Simulation summary

According to r2SCAN meta-GGA, the (010) surface plane of ordered Cd0.8Hg0.2S0.6Te0.4 (space group Cm, No. 8) (4.3 Å film) has a surface energy per unit area of 0.3 J m⁻².

At the DFT (PBEsol) level, the (11-20) surface plane of ZnKP (space group P63/mmc, No. 194) (4.0 Å film) shows a surface energy per unit area of 0.5 J m⁻².

At the r2SCAN meta-GGA level, the (010) surface of La3Au2As4 (space group C2/m) (8.4 Å film) shows a surface energy per unit area of 0.9 J m⁻².

At the HSE06 hybrid DFT level, the (101) surface plane of CuAu-type IrNb (4.6 Å film) (remark: doubtful: it includes the strain energy of another functional's geometry) shows a surface energy per unit area of 2.3 J m⁻².